| Crystal | Symmetry | Case | Method | Remark | Surface energy per unit area [J/m^2] |
|---|---|---|---|---|---|
| SrMg4Ga2 | Cmmm | (100) surface, 9.0 Å film | HISS | doubtful: it includes the strain energy of another functional's geometry | 0.87 |
| Y3Co | Pnma | (001) surface, 15.4 Å film | PBEsol | - | 1.24 |
| orthorhombic ordered Zr$_{0.75}$Ti$_{0.25}$O$_2$(010) surface | Cmmm | 10.2 Å thin film | HSE06 | - | 1.01 |
| BaSrSbI | R3m | (11-20) surface, 9.8 Å film | SevenNet-0 (machine-learned potential) | - | 0.39 |
| rhombohedral BaPdAg$_2$(11$\bar{2}$0) surface | R$\bar{3}$m | 9.3 Å thin film | HSEsol | doubtful: it includes the strain energy of another functional's geometry | 0.79 |
| tetragonal Ti$_4$NbGa$_3$(100) surface | I4/mmm | 10.9 Å thin film | vdW-DF2 | doubtful: it includes the strain energy of another functional's geometry | 1.39 |
| tetragonal BaAu$_2$(100) surface | I4$_1$/amd | 8.9 Å thin film | PET-OMat-S (machine-learned potential) | - | 0.54 |
| orthorhombic TaAu$_5$(010) surface | Amm2 | 5.6 Å thin film | PET-OMAD-S (machine-learned potential) | doubtful: the cells may differ in a second way, such as a distortion that only some of them made, so their differences needn't come from the stated change | 1.19 |
| tetragonal Hf$_5$Fe$_4$Pd(110) surface | P4/mmm | 8.7 Å thin film | SG4 | doubtful: it includes the strain energy of another functional's geometry | 2.31 |
| V2Pt3 | I4/mmm | (110) surface, 7.6 Å film | r2SCAN | - | 2.72 |
| Pb5S2Se3 | Immm | (010) surface, 12.1 Å film | PBEsol | - | 0.22 |
| monoclinic BaAg$_2$SiSe$_2$Te$_2$(100) surface | C2 | 3.7 Å thin film | vdW-DF-cx | doubtful: it includes the strain energy of another functional's geometry | 0.38 |